Computed values

[RPBE//rev-vdW-DF2] the reaction Ru(PF3)* → Ru* + PF3* on Al-terminated RuAl(100) (remark: this method puts whole depositions too far uphill; an adsorbate has partly split): reaction energy with each species adsorbed separately = 0.26 eV
[optB88-vdW//rev-vdW-DF2] reaction Hf(N(CH3)2)* → Hf* + N(CH3)2* on Hf/N-terminated HfN(100) (remark: this method puts whole depositions too far uphill; the program warned about an electronic state): reaction energy with each species adsorbed separately = 0.85 eV
[optB88-vdW//rev-vdW-DF2] reaction W((CH3)3CN)2(N(CH3)2)2* → W(CH3C(CH2)(CH3)N)((CH3)3CN)(N(CH3)2)2* + H* on Si-terminated tetragonal WSi2(112) (remark: this method puts whole depositions too far uphill): reaction energy with each species adsorbed separately = -0.92 eV
[rev-vdW-DF2] Pt(CH2)(CH3)(CO)2* decomposition to Pt(CH3)(CO)2* + CH2* on an Si-terminated PtSi(011) slab with axes labelled so that b < a < c (remark: this method puts whole depositions too far uphill): reaction energy with each species adsorbed separately = 0.31 eV
[rev-vdW-DF2//r²SCAN+rVV10] amorphous Si3N4 with 4.3 NH2 and 4.3 NH per 100 Å² of surface, reaction Ru(tmm)(CO)3 → Ru(tmm)(CO)2* + CO (Ru(tmm)(CO)3 = tricarbonyl(trimethylenemethane)ruthenium) at a full inhibitor layer of butylamine (bound by BuNH2 → C4H11N*; 1.7 per nm²), 1.16 nm² cell (remark: not checked against measurements; its edge-sharing tetrahedra may be unusually reactive; one patch of a glass that a learned potential made; the reference layer relaxed to a lower form; the slab has a lower form): final-state energy with products adsorbed, relative to reactants at infinite separation = 0.48 eV, energy of the separated products relative to the separated reactants = 0.55 eV
[r²SCAN+rVV10//rev-vdW-DF2] the reaction CH3C(O)2CHC(CH)O* + O* → CH3C(O)2CC(CH)O* + OH* on Ru(10-15) (remark: not checked against measurements): reaction energy with each species adsorbed separately = 0.07 eV
[rev-vdW-DF2] reaction Mo(N(CH3)2)* → Mo(CH3NCH2)* + H* on Mo(111) (remark: this method puts whole depositions too far uphill): reaction energy with each species adsorbed separately = -0.02 eV
[r²SCAN+rVV10//rev-vdW-DF2] COH* → CO* + H* on the Al-terminated Al3Ti(110) surface (remark: not checked against measurements): reaction energy with each species adsorbed separately = -0.82 eV